First-principles data

At the r²SCAN level, an O atom (neighbours Ga at 1.87 Å (which has 4 O), Zn at 2.02 Å (4 O), Zn at 2.05 Å (4 O), Ga at 2.13 Å (4 O); 2.53 Å from the defect) at an O vacancy holding two H (charge 0; as two H on metals; the missing O was bonded to 2 In, 1 Ga and 1 Zn; nearest metals Ga at 1.7 Å, Zn at 2.1 Å, In at 2.5 Å, In at 2.8 Å and Ga at 2.9 Å) in amorphous InGaZnO4 of low density (5.53 g/cm³) (remark: not checked against measurements; a learned potential made the glass; with the core hole its sign may differ) shows an initial-state O 1s core-level binding energy shift relative to the O average in the defect-free film of 0.19 eV and an initial-state ΔBE(O 1s) vs. the same atom without the defect of -0.44 eV. At the r²SCAN level, an O atom (bonded to 3 In; 3.00 Å from the defect) at an O vacancy (charge +2; the missing O was bonded to 2 In and 1 Ga; nearest metals Ga at 1.8 Å, In at 2.5 Å, In at 2.6 Å, In at 2.9 Å and In at 3.4 Å) in amorphous oxide of In and Ga in the atomic ratio 2:1 (remark: not checked against measurements; a learned potential made the glass; includes a lasting rearrangement of the glass; without the cell's charged background, about 0.2 eV higher per unit of positive charge; with the core hole its sign may differ) shows an initial-state O 1s core-level binding energy shift relative to the O average in the defect-free film of -0.51 eV and an initial-state ΔBE(O 1s) vs. the same atom without the defect of 0.09 eV. According to r²SCAN, an O atom (bonded to 2 Ga and 1 Zn; 3.14 Å from the defect) at an O vacancy holding one H (charge -1; as H on metal; the missing O was bonded to 2 In and 1 Ga; nearest metals In at 2.0 Å, In at 2.3 Å, Ga at 2.4 Å, Ga at 3.0 Å and Zn at 3.5 Å) in amorphous InGaZnO_x (In/Ga/Zn molar ratio 3/1/2) (remark: not checked against measurements; a learned potential made the glass; metals trap two of the electrons, and in HSE06 such forms are almost never as stable as charge +1; without the cell's charged background, about 0.2 eV higher per unit of positive charge; with the core hole its sign may differ) has an initial-state O 1s core-level binding energy shift relative to the O average in the defect-free film of 0.23 eV and an initial-state ΔBE(O 1s) vs. the same atom without the defect of 0.12 eV. According to r²SCAN, an O atom (bonded to 2 In, 1 Ga and 1 Zn; to 2 In and 1 Zn without the defect; 2.73 Å from the defect) at an O vacancy holding one H (charge +1; as H on metal; the missing O was bonded to 1 In, 1 Ga and 1 Zn; nearest metals Ga at 2.0 Å, Zn at 2.0 Å, In at 2.2 Å, In at 3.2 Å and In at 3.3 Å) in amorphous In-Ga-Zn oxide (In:Ga:Zn = 4:2:3) (remark: not checked against measurements; a learned potential made the glass; includes a lasting rearrangement of the glass; without the cell's charged background, about 0.2 eV higher per unit of positive charge; with the core hole its sign may differ) has an initial-state O 1s core-level binding energy shift relative to the O average in the defect-free film of 0.94 eV and an initial-state ΔBE(O 1s) vs. the same atom without the defect of 0.86 eV. At the r²SCAN level, an O atom (bonded to 4 In; 2.85 Å from the defect) at interstitial H (charge -1; as H on metal; nearest metals In at 1.9 Å, In at 1.9 Å, Zn at 2.8 Å, Zn at 2.9 Å and In at 3.1 Å) in amorphous In-Zn oxide (In:Zn = 5:1) (remark: not checked against measurements; a learned potential made the glass; usually not the lowest form at this charge; includes a lasting rearrangement of the glass; without the cell's charged background, about 0.2 eV higher per unit of positive charge; with the core hole its sign may differ) shows an initial-state O 1s core-level binding energy shift relative to the O average in the defect-free film of 0.40 eV and an initial-state ΔBE(O 1s) vs. the same atom without the defect of -0.29 eV. According to r²SCAN, an O atom (of a hydroxyl; neighbours Ga at 1.93 Å (which has 4 O), Zn at 2.06 Å (4 O), Zn at 2.23 Å (5 O); H at 0.995 Å; 0.99 Å from the defect) at an O vacancy holding two H (charge +2; as one H on metal and a hydroxyl; the missing O was bonded to 1 In, 1 Ga and 2 Zn; nearest metals In at 2.0 Å, Zn at 2.2 Å, Zn at 2.4 Å, Ga at 2.6 Å and Zn at 3.5 Å) in amorphous InGaZnO_x (In/Ga/Zn molar ratio 1/1/2) (remark: not checked against measurements; a learned potential made the glass; includes a lasting rearrangement of the glass; without the cell's charged background, about 0.2 eV higher per unit of positive charge; with the core hole its sign may differ) has an initial-state O 1s core-level binding energy shift relative to the O average in the defect-free film of 1.27 eV and an initial-state ΔBE(O 1s) vs. the same atom without the defect of 1.69 eV. According to r²SCAN, an O atom (bonded to 4 Ga; 3.12 Å from the defect) at interstitial H (charge +1; as a hydroxyl; nearest metals Ga at 2.4 Å, Ga at 2.5 Å, Ga at 2.6 Å, Ga at 2.6 Å and In at 2.7 Å) in amorphous InGaZnO_x (In/Ga/Zn molar ratio 1/4/1) (remark: not checked against measurements; a learned potential made the glass; without the cell's charged background, about 0.2 eV higher per unit of positive charge; with the core hole its sign may differ) has an initial-state O 1s core-level binding energy shift relative to the O average in the defect-free film of 0.74 eV and an initial-state ΔBE(O 1s) vs. the same atom without the defect of 0.33 eV. According to r²SCAN, an O atom (bonded to 1 In and 3 Zn; 3.43 Å from the defect) at interstitial H (charge -1; as H on metal; nearest metals In at 1.7 Å, Ga at 2.6 Å, Zn at 2.7 Å, Ga at 2.8 Å and Zn at 3.1 Å) in amorphous In-Ga-Zn oxide (In:Ga:Zn = 2:1:3) (remark: not checked against measurements; a learned potential made the glass; usually not the lowest form at this charge; includes a lasting rearrangement of the glass; without the cell's charged background, about 0.2 eV higher per unit of positive charge; with the core hole its sign may differ) has an initial-state O 1s core-level binding energy shift relative to the O average in the defect-free film of -0.05 eV and an initial-state ΔBE(O 1s) vs. the same atom without the defect of -0.04 eV. According to r²SCAN, an O atom (bonded to 1 In and 2 Ga; 3.16 Å from the defect) at an O vacancy (charge 0; the missing O was bonded to 2 In and 1 Ga; nearest metals Ga at 1.6 Å, In at 1.9 Å, In at 2.4 Å, Ga at 3.0 Å and Ga at 3.4 Å) in amorphous oxide of In and Ga in the atomic ratio 1:2 (remark: not checked against measurements; a learned potential made the glass; with the core hole its sign may differ) has an initial-state O 1s core-level binding energy shift relative to the O average in the defect-free film of -0.31 eV and an initial-state ΔBE(O 1s) vs. the same atom without the defect of 0.08 eV. According to r²SCAN, an O atom (of a hydroxyl; neighbours Ga at 1.91 Å (which has 4 O), Ga at 2.02 Å (4 O); H at 0.975 Å; 0.97 Å from the defect) at an O vacancy holding two H (charge +2; as one H on metal and a hydroxyl; the missing O was bonded to 3 Ga; nearest metals Ga at 1.6 Å, Ga at 2.0 Å, Ga at 2.7 Å, Ga at 3.4 Å and Ga at 3.4 Å) in amorphous oxide of Ga and Zn in the atomic ratio 2:1 (remark: not checked against measurements; a learned potential made the glass; includes a lasting rearrangement of the glass; without the cell's charged background, about 0.2 eV higher per unit of positive charge; with the core hole its sign may differ) has an initial-state O 1s core-level binding energy shift relative to the O average in the defect-free film of 1.08 eV and an initial-state ΔBE(O 1s) vs. the same atom without the defect of 0.46 eV. According to r²SCAN, an O atom (bonded to 2 In and 1 Ga; 2.81 Å from the defect) at an O vacancy holding two H (charge +2; as one H on metal and a hydroxyl; the missing O was bonded to 3 In and 1 Zn; nearest metals Zn at 1.8 Å, In at 2.1 Å, In at 2.4 Å, In at 2.4 Å and Ga at 3.8 Å) in amorphous InGaZnO_x (In/Ga/Zn molar ratio 2/1/1) (remark: not checked against measurements; a learned potential made the glass; without the cell's charged background, about 0.2 eV higher per unit of positive charge; with the core hole its sign may differ) has an initial-state O 1s core-level binding energy shift relative to the O average in the defect-free film of 0.42 eV and an initial-state ΔBE(O 1s) vs. the same atom without the defect of 0.60 eV. According to r²SCAN, an O atom (bonded to 3 In; 2.63 Å from the defect) at an O vacancy holding one H (charge +1; as H on metal; the missing O was bonded to 4 In; nearest metals In at 2.2 Å, In at 2.2 Å, In at 2.5 Å, In at 3.1 Å and Zn at 3.4 Å) in amorphous InGaZnO_x (In/Ga/Zn molar ratio 10/1/1) (remark: not checked against measurements; a learned potential made the glass; without the cell's charged background, about 0.2 eV higher per unit of positive charge; with the core hole its sign may differ) has an initial-state O 1s core-level binding energy shift relative to the O average in the defect-free film of -0.53 eV and an initial-state ΔBE(O 1s) vs. the same atom without the defect of 0.09 eV. At the r²SCAN level, an O atom (bonded to 2 In and 2 Zn; 3.07 Å from the defect) at an O vacancy holding one H (charge -1; as H on metal; the missing O was bonded to 2 In and 2 Zn; nearest metals In at 1.6 Å, In at 1.9 Å, In at 2.5 Å, Zn at 2.5 Å and Zn at 2.8 Å) in amorphous InGaZnO_x (In/Ga/Zn molar ratio 5/1/6) (remark: not checked against measurements; a learned potential made the glass; it may ionize in a larger cell; metals trap two of the electrons, and in HSE06 such forms are almost never as stable as charge +1; includes a lasting rearrangement of the glass; without the cell's charged background, about 0.2 eV higher per unit of positive charge; with the core hole its sign may differ) shows an initial-state O 1s core-level binding energy shift relative to the O average in the defect-free film of 0.18 eV and an initial-state ΔBE(O 1s) vs. the same atom without the defect of 0.11 eV. At the r²SCAN level, an O atom (bonded to 1 In, 1 Ga and 1 Zn; 3.05 Å from the defect) at an O vacancy (charge +2; the missing O was bonded to 2 In, 1 Ga and 1 Zn; nearest metals Ga at 1.7 Å, Zn at 2.1 Å, In at 2.4 Å, In at 2.5 Å and In at 3.5 Å) in amorphous InGaZnO_x (In/Ga/Zn molar ratio 2/3/1) (remark: not checked against measurements; a learned potential made the glass; includes a lasting rearrangement of the glass; without the cell's charged background, about 0.2 eV higher per unit of positive charge; with the core hole its sign may differ) shows an initial-state O 1s core-level binding energy shift relative to the O average in the defect-free film of -0.07 eV and an initial-state ΔBE(O 1s) vs. the same atom without the defect of -0.09 eV. At the r²SCAN level, an O atom (bonded to 3 Ga; 3.10 Å from the defect) at an O vacancy holding two H (charge +2; as one H on metal and a hydroxyl; the missing O was bonded to 4 Ga; nearest metals Ga at 1.8 Å, Ga at 2.1 Å, Ga at 2.2 Å, Ga at 2.4 Å and Ga at 3.3 Å) in amorphous Ga2O3 (remark: not checked against measurements; a learned potential made the glass; without the cell's charged background, about 0.2 eV higher per unit of positive charge; with the core hole its sign may differ) shows an initial-state O 1s core-level binding energy shift relative to the O average in the defect-free film of 0.35 eV and an initial-state ΔBE(O 1s) vs. the same atom without the defect of 0.10 eV. According to r²SCAN, an O atom (bonded to 3 Ga; 1.96 Å from the defect) at interstitial H (charge +1; as a hydroxyl; nearest metals Ga at 2.4 Å, Ga at 2.7 Å, In at 2.8 Å, Ga at 3.1 Å and Ga at 3.4 Å) in amorphous InGaZnO_x (In/Ga/Zn molar ratio 3/2/1) (remark: not checked against measurements; a learned potential made the glass; without the cell's charged background, about 0.2 eV higher per unit of positive charge; with the core hole its sign may differ) has an initial-state O 1s core-level binding energy shift relative to the O average in the defect-free film of 0.43 eV and an initial-state ΔBE(O 1s) vs. the same atom without the defect of 0.23 eV.